## MnNiO$_{3}$ [Pnna]
r2SCAN+U results
magnetic moment: 0.00 μB/atom
measured: MnNiO3 (ilmenite, R-3): saturation moment per atom = 0.14 μB (approximate, per formula unit)